crystal & space group & theory & result \\
\hline
GaGe4Ni3Y2 & P-4m2 & r2SCAN & shear modulus 35.1 GPa; E 96.0 GPa; Ranganathan–Ostoja-Starzewski anisotropy index 0.78 \\
neodymium iridate (Nd2Ir2O7) & Fd-3m & r2SCAN & shear modulus 83.1 GPa; E 220 GPa; Ranganathan–Ostoja-Starzewski anisotropy index 0.05 \\
BaPdS3Sc & Cmcm & r2SCAN & shear modulus 28.3 GPa; Ranganathan–Ostoja-Starzewski anisotropy index 0.59 \\
Au3Ba2Ga4Zn & P-4m2 & r2SCAN & shear modulus 17.6 GPa; E 48.5 GPa; Poisson's ratio (μ) 0.38; Ranganathan–Ostoja-Starzewski anisotropy index 0.91 \\
Co3NPd & Pm-3m & r2SCAN & shear modulus 75.1 GPa; E 201 GPa; Ranganathan–Ostoja-Starzewski anisotropy index 0.61 \\
HfNTi2Zn & P4/mmm & r2SCAN & shear modulus 67.8 GPa; E 179 GPa; Ranganathan–Ostoja-Starzewski anisotropy index 0.69 \\
La2ScAgO & P4/mmm & r2SCAN & shear modulus 27.4 GPa; E 72.7 GPa; Poisson's ratio (μ) 0.32; B 64.8 GPa; Ranganathan–Ostoja-Starzewski anisotropy index 1.0 \\
AuC3Nb4 & P63/mmc & r2SCAN & shear modulus 103 GPa; E 270 GPa; Ranganathan–Ostoja-Starzewski anisotropy index 0.39 \\
Mg3Pt4Zr & P4/mmm & r2SCAN & shear modulus 56.5 GPa; E 149 GPa; Ranganathan–Ostoja-Starzewski anisotropy index 1.4 \\